Computed values

| crystal | theory | remark | grain boundary energy per unit area [J m-2] |
|---|---|---|---|
| Σ7 (0001) twist grain boundary in hcp Hf | RPBE | the same calculation in r2SCAN missed its lab check | 0.412 |